Computed values

CoV2O4 spinel; r2SCAN meta-GGA; density: 5.14 g cm⁻³; energy relative to competing phases: 14 meV per atom; atomisation energy per atom: 5.89 eV per atom; density of states at the Fermi level: 0.57 per eV per atom [expt.: density = 4950 kg/m³]
Sc2HfGe7Te12 (13-3) surface [C2/m]; r2SCAN+rVV10; E_surf: 0.45 J/m^2
La3GeTe2 [I4/mmm]; r2SCAN+rVV10; V/N: 32.9 Å3/atom
KLa2PTe2 [P-3m1]; r2SCAN+rVV10; V/N: 34.2 Å3/atom
BiRu3O9 [R-3]; r2SCAN+rVV10; magnetic moment per atom: 0.00 Bohr magnetons per atom
Fe11V2O4(PO4)7 [P1]; r2SCAN+U; density: 3.92 g cm⁻³
MgNiO3 [R3c]; r2SCAN+U; magnetic moment per atom: 0.00 Bohr magnetons per atom
Ca2TeSe [P63/mmc]; HSE06 hybrid DFT; computed band-gap energy: 2.30 eV